First-principles data

- Zn on Mo's site in amorphous Mo2C, mean over sites: RPBE on r2SCAN geometries (remark: not checked against measurements; a learned potential made the glass; sites were chosen for an easy hop of the host's atom) attractive interaction energy with a neighbouring Mo vacancy (negative if repulsive) 0.26 eV